DFT results

| Compound | Space group | Case | Method | Remark | Energy relative to the R-3 order [meV/atom] |
|---|---|---|---|---|---|
| Ti3CoS6 | R3 | R3 order with 45% unlike pairs | PET-OMat-S (machine-learned potential) | - | 41.23 |
| RhZnF₆ | P3̄ | - | optPBE-vdW | doubtful: it includes the strain energy of another functional's geometry | 114.4 |
| CuHfF₆ | P3̄ | - | optB88-vdW | doubtful: it includes the strain energy of another functional's geometry | 89.70 |
| Ti3V3MoCo | Fmm2 | - | DFT-HSE06 | doubtful: it includes the strain energy of another functional's geometry | 8.782 |
| InBiF₆ | P3̄ | - | WC | doubtful: it includes the strain energy of another functional's geometry | 5.226 |
| CaBiF6 | P-3 | - | DFT-r2SCAN | doubtful: it includes the strain energy of another functional's geometry | 131.0 |
| Hf₆NO | P3̄ | - | DFT-HSE06 | doubtful: it includes the strain energy of another functional's geometry | 5.102 |
| RuPdF₆ | P3 | - | optPBE-vdW | doubtful: it includes the strain energy of another functional's geometry | 11.96 |